DFT results

crystal & symmetry & case & method & calculated smallest valence-to-conduction band gap at the same k-point [eV] \\
\hline
barium lanthanum tantalum sulfide Ba$_{2}$LaTaS$_{6}$ & R$\bar{3}$, no. 148 & - & r2SCAN & 1.501 \\
SrCuAgGeS$_{3}$Se & P1, no. 1 & external pressure of 4 GPa & PBEsol & 0.719 \\